crystal, case, functional, remark, result
"deprotonation of [MoO2(H3SiO4)2(H2O)2] in water to give [MoO2(H3SiO4)2(OH)]⁻, H2O and H⁺", "ligand, in any protonation state: silicate", ωB97M-V/C-PCM//B3LYP-D4 with no outer waters and a literature proton hydration energy, the same calculation in ωB97M-V/SMD missed its lab check, ionisation constant pKa at 25 °C 4.0
the aqueous equilibrium [Sn(C3H4N2)(H2O)3]²⁺ ⇌ [Sn(C3H4N2)(OH)(H2O)2]⁺ + H⁺, "ligand, in any protonation state: pyrazole", PBE0-D3(BJ)/SMD//B3LYP-D4 with no outer waters and a literature proton hydration energy, the same calculation in ωB97M-V/SMD missed its lab check; the method's mean absolute error on like measurements is 4.1 log units, ionisation constant pKa at 25 °C 0.4
the aqueous equilibrium [Mg(NH2OH)(H2O)5]²⁺ ⇌ [Mg(NH2OH)(OH)(H2O)4]⁺ + H⁺, "ligand, in any protonation state: hydroxylamine", PBE0-D3(BJ)/SMD//B3LYP-D4 with no outer waters and a literature proton hydration energy, the same calculation in ωB97M-V/SMD missed its lab check; the method's mean absolute error on like measurements is 4.1 log units, ionisation constant pKa at 25 °C 9.1
the aqueous equilibrium [NbOF3(H2O)2] ⇌ [NbOF3(OH)(H2O)]⁻ + H⁺, -, ωB97M-V/SMD//B3LYP-D4 with 12 explicit outer waters, this method missed its lab check; the method's mean absolute error on like measurements is 1.6 log units, "ionisation constant pKa at 25 °C 2.7; standard free energy of reaction (ΔG°_r, 25 °C) 15.2 kJ/mol"
the aqueous equilibrium [RuO(OH)4] ⇌ [RuO3(OH)(H2O)]⁻ + H⁺, -, PBE0-D3(BJ)/SMD//B3LYP-D4 with no outer waters and a literature proton hydration energy, the same calculation in ωB97M-V/SMD missed its lab check; the method's mean absolute error on like measurements is 4.1 log units, ionisation constant pKa at 25 °C 8.5
deprotonation of [SnF2(OH)2(H2O)2] to [SnF2(OH)3(H2O)]⁻ and H⁺ in aqueous solution, -, ωB97M-V/SMD//B3LYP-D4 with 12 explicit outer waters, this method missed its lab check; the method's mean absolute error on like measurements is 1.6 log units, "ionisation constant pKa at 25 °C 4.8; standard free energy of reaction (ΔG°_r, 25 °C) 27.4 kJ/mol"
ionization of the monoanion [VO2(OH)2]⁻ to the dianion [VO3(OH)]²⁻ and H⁺ in aqueous media, -, ωB97M-V/SMD//B3LYP-D4 with 12 explicit outer waters, this method missed its lab check; the method's mean absolute error on like measurements is 1.6 log units, "ionisation constant pKa at 25 °C 8.1; standard free energy of reaction (ΔG°_r, 25 °C) 46.4 kJ/mol"
dissociation of [GaF2(H2O)4]⁺ into [GaF2(OH)(H2O)3] and H⁺ in aqueous solution, -, LC-ωPBE-D3(BJ)/SMD//B3LYP-D4 with no outer waters and a literature proton hydration energy, the same calculation in ωB97M-V/SMD missed its lab check; the method's mean absolute error on like measurements is 4.1 log units, ionisation constant pKa at 25 °C 5.7